DFT results

Crystal & Space group & Case & Method & Work function [eV] \\
\hline
tetragonal TiIr$_4$Al$_5$ & #123 & (110)-oriented surface, film 6.2 angstroms in thickness & HSE06 hybrid DFT & 4.83 \\
tetragonal Au$_8$Sn & #139 & (110)-oriented surface, film 12.5 angstroms in thickness & PBEsol+D3(BJ)-ATM & 5.08 \\
tetragonal Ir$_3$PtAl$_4$ & #123 & (110)-oriented surface, film 6.2 angstroms in thickness & r2SCAN meta-GGA & 5.01 \\
ScHfCu & - & (100) slab, around 8 angstroms thick, outermost copper swapped out for nickel & DFT (PBEsol) & 3.64 \\